First-principles data

AlNi₂Ti₅Zr₂ in P4/mbm; r2SCAN; average Bader charge of Zr: 0.76 e; average Bader charge of Ti: 0.88 e; average Bader charge of Ni: -2.21 e; average Bader charge of Al: -1.52 e
AsCl₂S₄Tl₅ in Amm2; r2SCAN+rVV10; hole effective mass along [100]: 0.47 m_0; hole mass along the b-axis: 0.83 m_0; hole effective mass along [001]: 1.1 m_0
Te₅Tm₂ in Cmcm; r2SCAN+rVV10; L*: 68; colour parameter a*: 20; b*: 11; chroma C*: 23
Ge2Te2Se in Cmc21; HSE06; computed electronic band gap Eg with SOC included: 0.00 eV
PtSn₂Y in P4/nmm; r2SCAN; optical reflectivity R at 450 nm: 49 %; optical reflectivity R at 550 nm: 53 %; optical reflectivity R at 633 nm: 53 %; optical reflectivity R at 650 nm: 53 %
SSe₂Zr in P2₁/m; HSE06; computed band gap: 1.3 eV
Cs3MnH5 in I4/mcm; r2SCAN; average Bader charge of Cs: 0.78 e; average Bader charge of Mn: 0.99 e; average Bader charge of H: -0.67 e
CoSn₃Y in Cmmm; r2SCAN; plasma energy: 2.66 eV; root-mean-square Fermi velocity: 3.35 ×10⁵ m/s; product of resistivity and mean free path: 25.3 ×10⁻¹⁶ Ω m²; ωp,min: 2.04 eV; highest plasma frequency ωp in any direction: 3.22 eV; electrical resistivity times electron mean free path (ρ·λ) for transport along the best axis: 17.4 ×10⁻¹⁶ Ω m²
C₅H₉Al₃FN₂O₁₂P₃ in P-1; r2SCAN+rVV10; mean N Bader volume: 11.6 Å3; mean H Bader volume: 5.8 Å3; mean Al Bader volume: 3.4 Å3; mean C Bader volume: 10.2 Å3; mean P Bader volume: 2.7 Å3; mean O Bader volume: 17.3 Å3
Tl₄H₄Te₂O₁₀·10H₂O in P-1; r2SCAN+rVV10; Te 5s PDOS per atom integrated over occupied states: 0.7; VBM-referenced center of mass of the occupied Te 5s partial DOS: -9.85 eV; Te 5p PDOS per atom integrated over occupied states: 1.3; VBM-referenced center of mass of the occupied Te 5p partial DOS: -5.52 eV; O 2p PDOS per atom integrated over occupied states: 5.0; VBM-referenced center of mass of the occupied O 2p partial DOS: -3.08 eV
CuIr₂Mg₈ in C2/m; r2SCAN; dNN(Mg–Ir): 2.66 Å; dNN(Mg–Cu): 2.71 Å
Br₆Na₂TlV in P1; r2SCAN+U+rVV10; ΔEf: -1.3 eV atom⁻¹
RbSr2Nb3O10 in P4/mmm; HSE06; computed smallest valence-to-conduction band separation at the same k-point: 3.35 eV; computed electronic band gap Eg with SOC included: 2.91 eV
F₆GaRbSn in P3; r2SCAN; average Bader charge of Rb: 0.93 e; average Bader charge of Ga: 2.17 e; average Bader charge of Sn: 1.63 e; average Bader charge of F: -0.79 e
RbMgZnCl5 in C2/c; r2SCAN+SOC; spin splitting ΔEVB: 0.00 meV; valence-band spin-splitting strength αv: 0.00 eV Å; conduction-band spin splitting: 0.00 meV; SOC-induced spin-splitting parameter α (conduction band): 0.00 eV Å
BaF₄Mn in Cmc2₁; r2SCAN+U; TN: 23 K; mean-field transition temperature TMF: 59 K; Curie–Weiss temperature: -60 K; energy span of the magnon dispersion: 6.1 meV; maximum magnon velocity: 3.1 km/s [experimental value: Néel temperature 25 K (BaF4Mn type, AFMR and ESR), Curie-Weiss temperature -40 K]